Computed values

non-crystalline InGaZnO4 formed by cooling at 270 kelvin per picosecond, O atom (bonded to 1 In, 2 Ga and 1 Zn; to 1 In, 1 Ga and 1 Zn without the defect; 3.20 Å from the defect) at an O vacancy (charge 0; the missing O was bonded to 1 In, 1 Ga and 2 Zn; nearest metals Zn at 1.7 Å, Zn at 1.7 Å, Ga at 1.7 Å, In at 2.4 Å and In at 3.4 Å) by r2SCAN meta-GGA (remark: such values missed their lab check; a learned potential made the glass; includes a lasting rearrangement of the glass) -> quadrupole coupling C_Q of ¹⁷O 2.79 MHz, field-gradient asymmetry η 0.61